Simulation summary

An O atom (bonded to 4 Ga; 3.63 Å from the defect) at an O vacancy (charge 0; the missing O was bonded to 3 Ga; nearest metals Ga at 1.7 Å, Ga at 1.7 Å, Ga at 2.1 Å, Ga at 3.1 Å and Ga at 3.2 Å) in a-Ga2O3 was studied in DFT-r2SCAN (remark: such values missed their lab check; a learned potential made the glass; the sign means little, as η is near 1), where its nuclear quadrupole coupling constant C_Q of ¹⁷O equals -2.28 MHz and its η (EFG) equals 0.98.